* amorphous Al2O3 with 7.2 F per nm², reaction HfCl4 → HfCl3* + Cl* at a full inhibitor layer of (dimethylamino)trimethylsilane (bound by SiMe3(NMe2) → SiMe3(NMe2)*; 0.9 per nm²), 1.11 nm² cell, gas at 10 Pa: transition-state theory on r2SCAN+rVV10 (remark: not checked against measurements; from a constrained structure, not a true saddle; one patch of a glass that a learned potential made; the product can fall back, so it assumes a further step that takes 1 s; the slab has a lower form; with estimated vibrations) log10 of the site-normalised net rate (s⁻¹) at 150 °C, parallel reactions not considered -1.2, log10 of the site-normalised net rate (s⁻¹) at 250 °C, parallel reactions not considered -1.6, log10 of the site-normalised net rate (s⁻¹) at 350 °C, parallel reactions not considered -3.5
* clean Cu(111) surface, reaction [C2H3O2]* + CoCp(CO)2 → [C2H3O2]Co(C5H5)(CO)* + CO (CoCp(CO)2 = dicarbonyl(cyclopentadienyl)cobalt) at a full inhibitor layer of acetic acid (bound by AcOH → C2H3O2* + ½ H2; 6.7 per nm²), less one molecule per cell,, 1.48 nm² cell, gas at 10 Pa: transition-state theory on r2SCAN+rVV10 (remark: not checked against measurements; its electronic state is in doubt; with estimated vibrations) log10 of the site-normalised net rate (s⁻¹) at 150 °C, parallel reactions not considered -14.0, log10 of the site-normalised net rate (s⁻¹) at 250 °C, parallel reactions not considered -11.5, log10 of the site-normalised net rate (s⁻¹) at 350 °C, parallel reactions not considered -9.7
* OH-covered Cu2O(100) (5.6 bridging OH per nm²), a model for native Cu oxide, reaction O-H* + MoO2(acac)2 → O-MoO2(acac)* + Hacac (MoO2(acac)2 = bis(acetylacetonato)dioxomolybdenum), 1.43 nm² cell, gas at 10 Pa: transition-state theory on rev-vdW-DF2//r2SCAN+rVV10 (remark: this method missed its lab check on sticking probabilities; a lower path may exist; a structure isn't fully relaxed; crowded by its periodic images; the saddle covers only part of the step) log10 of the site-normalised net rate (s⁻¹) at 150 °C, parallel reactions not considered 2.1, log10 of the site-normalised net rate (s⁻¹) at 250 °C, parallel reactions not considered 0.9, log10 of the site-normalised net rate (s⁻¹) at 350 °C, parallel reactions not considered 0.2, log10 of the site-normalised net rate (s⁻¹) at 450 °C, parallel reactions not considered -0.4
* Mo(110), with half a layer of O in threefold hollows (2×1), reaction Ru(tmm)(CO)3 → Ru(tmm)(CO)2* + CO* (Ru(tmm)(CO)3 = tricarbonyl(trimethylenemethane)ruthenium) at a full inhibitor layer of butanethiol (bound by BuSH → C4H9S* + ½ H2; 5.0 per nm²), 1.82 nm² cell, gas at 10 Pa: transition-state theory on r2SCAN+rVV10 (remark: not checked against measurements; a higher saddle may lie on the way; with estimated vibrations) log10 of the site-normalised net rate (s⁻¹) at 150 °C, parallel reactions not considered -32.9, log10 of the site-normalised net rate (s⁻¹) at 250 °C, parallel reactions not considered -26.9, log10 of the site-normalised net rate (s⁻¹) at 350 °C, parallel reactions not considered -23.1
* a-Si3N4 with 4.3 F/nm² and 4.3 NH/nm², reaction N-H* + Ru(PhEt)(Et-chd) → N-Ru(PhEt)(Et-chd·H)* (Ru(PhEt)(Et-chd) = (1-ethyl-1,4-cyclohexadiene)(ethylbenzene)ruthenium), 1.16 nm² cell, gas at 10 Pa: transition-state theory on r2SCAN+rVV10 (remark: this method missed its lab check on sticking probabilities; a lower path may exist; crowded by its periodic images; its edge-sharing tetrahedra may be unusually reactive; one patch of a glass that a learned potential made; the path runs on past a lower product; the product can fall back, so it assumes a further step that takes 1 s; the saddle may be that of another motion; the slab has a lower form; with estimated vibrations) log10 of the site-normalised net rate (s⁻¹) at 150 °C, parallel reactions not considered -20.4, log10 of the site-normalised net rate (s⁻¹) at 250 °C, parallel reactions not considered -19.5, log10 of the site-normalised net rate (s⁻¹) at 350 °C, parallel reactions not considered -18.9, log10 of the site-normalised net rate (s⁻¹) at 450 °C, parallel reactions not considered -18.5
* clean W(110) surface, reaction Mo(cht)(CO)3 → C10H7MoO3* + H* (by C-H scission; Mo(cht)(CO)3 = tricarbonyl(cycloheptatriene)molybdenum) at a full inhibitor layer of butanal (bound by butanal → C4H7O* + ½ H2; 4.0 per nm²), less one molecule per cell,, 1.48 nm² cell, gas at 10 Pa: transition-state theory on rev-vdW-DF2//r2SCAN+rVV10 (remark: not checked against measurements; assumes that the H is carried off; no path to this product was searched; the inhibitors move aside, over an unknown barrier; with estimated vibrations) log10 of the site-normalised net rate (s⁻¹) at 150 °C, parallel reactions not considered -19.4, log10 of the site-normalised net rate (s⁻¹) at 250 °C, parallel reactions not considered -13.2, log10 of the site-normalised net rate (s⁻¹) at 350 °C, parallel reactions not considered -8.9
* clean Ru(0001) surface, reaction Ru(EtCp)2 → C14H17Ru* + H* (by C-H scission; Ru(EtCp)2 = bis(ethylcyclopentadienyl)ruthenium) at a full inhibitor layer of pinacolborane (bound by HBpin → BC6H12O2* + ½ H2; 2.5 per nm²), less one molecule per cell,, 1.57 nm² cell, gas at 10 Pa: transition-state theory on rev-vdW-DF2//r2SCAN+rVV10 (remark: not checked against measurements; a spectator ligand has slipped on or left its metal; an unconfirmed saddle; assumes that the H is carried off; with estimated vibrations) log10 of the site-normalised net rate (s⁻¹) at 150 °C, parallel reactions not considered 3.5, log10 of the site-normalised net rate (s⁻¹) at 250 °C, parallel reactions not considered 2.5, log10 of the site-normalised net rate (s⁻¹) at 350 °C, parallel reactions not considered 1.9
* model native oxide of Mo: a-MoO3, 4.1 OH nm⁻², reaction MoCp2H2 → MoH(C5H5)2* + H* (MoCp2H2 = bis(cyclopentadienyl)dihydridomolybdenum), 1.46 nm² cell, gas at 10 Pa: transition-state theory on rev-vdW-DF2//r2SCAN+rVV10 (remark: this method missed its lab check on sticking probabilities; one patch of a glass that a learned potential made; the path was followed in a higher electronic state; the product can fall back, so it assumes a further step that takes 1 s) log10 of the site-normalised net rate (s⁻¹) at 150 °C, parallel reactions not considered -9.4, log10 of the site-normalised net rate (s⁻¹) at 250 °C, parallel reactions not considered -8.1, log10 of the site-normalised net rate (s⁻¹) at 350 °C, parallel reactions not considered -9.1, log10 of the site-normalised net rate (s⁻¹) at 450 °C, parallel reactions not considered -9.8
* methylated amorphous SiO2 (a model of SiOCH), with 2.8 Si-CH3 and 1.4 OH per nm², reaction O-H* + NiCp2 → O-Ni(C5H5)* + CpH (NiCp2 = bis(cyclopentadienyl)nickel) at a full inhibitor layer of (dimethylamino)trimethylsilane (bound by SiMe3(NMe2) + H* → SiC3H9* + C2H7N; 0.7 per nm²), 1.45 nm² cell, gas at 10 Pa: transition-state theory on optB88-vdW//r2SCAN+rVV10 (remark: not checked against measurements; one patch of a glass that a learned potential made; the slab may have a lower form; with estimated vibrations) log10 of the site-normalised net rate (s⁻¹) at 150 °C, parallel reactions not considered -5.5, log10 of the site-normalised net rate (s⁻¹) at 250 °C, parallel reactions not considered -4.5, log10 of the site-normalised net rate (s⁻¹) at 350 °C, parallel reactions not considered -3.9
* TiN(111) with a full monolayer of O at the next-layer N lattice sites and 1/3 ML H bonded to O, reaction O-H* + Zr(NMe2)4 → O-Zr(NMe2)3* + HNMe2 (with further changes of bonds; Zr(NMe2)4 = tetrakis(dimethylamido)zirconium), 0.93 nm² cell, gas at 10 Pa: transition-state theory on rev-vdW-DF2//r2SCAN+rVV10 (remark: this method missed its lab check on sticking probabilities; a lower, reacted state exists; an upper limit; no saddle was found; other bonds change too) log10 of the site-normalised net rate (s⁻¹) at 150 °C, parallel reactions not considered 4.2, log10 of the site-normalised net rate (s⁻¹) at 250 °C, parallel reactions not considered 4.1, log10 of the site-normalised net rate (s⁻¹) at 350 °C, parallel reactions not considered 4.1, log10 of the site-normalised net rate (s⁻¹) at 450 °C, parallel reactions not considered 4.1
* surface-hydroxylated (-111)-oriented monoclinic HfO2 carrying 2.3 terminally bound and 2.3 bridged OH per nm², reaction Mo(CO)6 → MoC6O6* (in which the surface's O-H bond parts), 1.31 nm² cell, gas at 10 Pa: transition-state theory on rev-vdW-DF2//r2SCAN+rVV10 (remark: this method missed its lab check on sticking probabilities; the product can fall back, so it assumes a further step that takes 1 s) log10 of the site-normalised net rate (s⁻¹) at 150 °C, parallel reactions not considered -7.5, log10 of the site-normalised net rate (s⁻¹) at 250 °C, parallel reactions not considered -9.0, log10 of the site-normalised net rate (s⁻¹) at 350 °C, parallel reactions not considered -9.9, log10 of the site-normalised net rate (s⁻¹) at 450 °C, parallel reactions not considered -10.6
* a-WO3 surface (4.1 OH nm⁻²) representing the native oxide of tungsten, reaction C5H13O3Si* + H2 → C5H14O3Si + H* at a full inhibitor layer of trimethoxy(propyl)silane (bound by Si(nPr)(OMe)3 + H* → SiC5H13O2* + CH4O; 2.0 per nm²), 1.46 nm² cell, gas at 10 Pa: transition-state theory on HSE06-D3(BJ)//r2SCAN+rVV10 (remark: r2SCAN+rVV10 missed its lab check on layers' densities and losses; one patch of a glass that a learned potential made; the adsorbed and transition states count from slightly different forms of the surface; the reference surface relaxed to a lower form) log10 of the site-normalised net rate (s⁻¹) at 150 °C, parallel reactions not considered -22.0, log10 of the site-normalised net rate (s⁻¹) at 250 °C, parallel reactions not considered -17.3, log10 of the site-normalised net rate (s⁻¹) at 350 °C, parallel reactions not considered -14.2, log10 of the site-normalised net rate (s⁻¹) at 450 °C, parallel reactions not considered -11.9
* native-oxide model for ruthenium consisting of a disordered RuO2 layer on Ru(0001) with 3.8 OH per square nanometre, reaction O-H* + Ru(EtCp)2 → O-Ru(EtCp)* + EtCpH (Ru(EtCp)2 = bis(ethylcyclopentadienyl)ruthenium) at a full inhibitor layer of butylphosphonic acid (bound by BuPO3H2 + OH* → PC4H10O3* + H2O; 3.8 per nm²), less one molecule per cell,, 1.57 nm² cell, gas at 10 Pa: transition-state theory on optB88-vdW//r2SCAN+rVV10 (remark: not checked against measurements; from a constrained structure, not a true saddle; its electronic state is in doubt; one patch of a glass that a learned potential made; the final products' energy is unknown; the reference layer relaxed to a lower form; with estimated vibrations) log10 of the site-normalised net rate (s⁻¹) at 150 °C, parallel reactions not considered -50.6, log10 of the site-normalised net rate (s⁻¹) at 250 °C, parallel reactions not considered -41.2, log10 of the site-normalised net rate (s⁻¹) at 350 °C, parallel reactions not considered -34.8
* bare NiSi(010), in the setting Pnma, whose b is the shortest axis, reaction [C4H9S]* + Hf(NMe2)4 → NMe2* + [C4H9S]Hf(NMe2)3 (Hf(NMe2)4 = tetrakis(dimethylamido)hafnium) at a full inhibitor layer of butanethiol (bound by BuSH → C4H9S* + H*; 4.4 per nm²), 1.13 nm² cell, gas at 10 Pa: transition-state theory on r2SCAN+rVV10 (remark: not checked against measurements; crowded by its periodic images; from a constrained structure, not a true saddle; the final products' energy is unknown; the slab has a lower form; with estimated vibrations) log10 of the site-normalised net rate (s⁻¹) at 150 °C, parallel reactions not considered -48.2, log10 of the site-normalised net rate (s⁻¹) at 250 °C, parallel reactions not considered -40.3, log10 of the site-normalised net rate (s⁻¹) at 350 °C, parallel reactions not considered -35.0
* Si(100)-(2×1), with one NH2 and one H on each dimer, and every NH2 on the same side of the row, reaction Si-H* + MoCl5 → Si-Cl* + MoHCl4 at a full inhibitor layer of butanethiol (bound by BuSH + NH2* → C4H9S* + NH3; 3.4 per nm²), 1.18 nm² cell, gas at 10 Pa: transition-state theory on r2SCAN+rVV10 (remark: not checked against measurements; from a constrained structure, not a true saddle; the true top may be higher; with estimated vibrations) log10 of the site-normalised net rate (s⁻¹) at 250 °C, parallel reactions not considered -2.5, log10 of the site-normalised net rate (s⁻¹) at 400 °C, parallel reactions not considered -2.4, log10 of the site-normalised net rate (s⁻¹) at 550 °C, parallel reactions not considered -2.3
* wurtzite ZnO(0001) surface hydroxylated with 5.6 OH/nm² at bridging sites, reaction SiMe3(NMe2) → SiMe3* + NMe2* (SiMe3(NMe2) = (dimethylamino)trimethylsilane), 1.08 nm² cell, gas at 10 Pa: transition-state theory on rev-vdW-DF2//r2SCAN+rVV10 (remark: this method missed its lab check on sticking probabilities; a lower path may exist; an unconfirmed saddle; includes a rearrangement of the surface; other bonds change too; the polar slab has an unscreened field; the product can fall back, so it assumes a further step that takes 1 s; the saddle may be that of another motion; with estimated vibrations) log10 of the site-normalised net rate (s⁻¹) at 150 °C, parallel reactions not considered -3.1, log10 of the site-normalised net rate (s⁻¹) at 250 °C, parallel reactions not considered -3.2